Q: What does DFT-PBEsol give for Pd₂NiGe₂Si (P-4m2) (under biaxial strain of -3.6% in the (001) plane)?
A: The out-of-plane strain ε⊥ for the (001) orientation is 4.259 %.